Crystal & Space group & System & Theory & Ionization potential [eV] \\
\hline
stolzite (PbWO$_4$) & - & (001) surface plane, d$_{slab}$ = 11.9 Å & r²SCAN & 7.42 \\
zinc-blende Si$_{0.5}$Ge$_{0.5}$ & #216 & (110) surface plane, H-terminated 9.9 Å slab & PBE0@PBE & 5.26 \\
ordered In$_{0.5}$Ga$_{0.5}$Se & #6 & two-dimensional crystal, 1L & LDA & 6.03 \\
InAlP2 & Pmn21 & (100) surface, 4.0 Å film & HSE & 6.25 \\